First-principles data

formula & case & method & remark & mean polar off-centring of hafnium along the a axis [Å] & avg. Hf polar shift ∥ b [Å] & average polar displacement of Hf along c [Å] & ionic polarization calculated from formal charges [μC cm⁻²] \\
\hline
perovskite SrHfO3 with 1 C for Hf in 8 formula units & stress-free, space group P1, pseudocubic axes a ≤ b ≤ c & r²SCAN+rVV10 & not checked against measurements; includes local shifts around the defects & 0.036 & 0.028 & 0.052 & 24.3 \\